r²SCAN+U predicts that the (510) monoclinic Ce8Pt2HfO20 surface (space group C2) (on: cation) has an adsorption energy of NH3 on a metal or metalloid ion of -2.31 eV. r²SCAN+rVV10 gives orthorhombic BaLa3Ga4 (space group Pmmm) a bulk modulus of 35 GPa.